Crystal & Case & Functional & Remark & Segregation energy from the same sort of site in bulk CoSi2 (negative if bound) (most stable site) [eV] \\
\hline
Ti substituting for Co at the Σ11 (113)[1-10] symmetric tilt grain boundary in fluorite CoSi₂ & 1.07 solute atoms per nm² & r2SCAN & not checked against measurements & -2.50 \\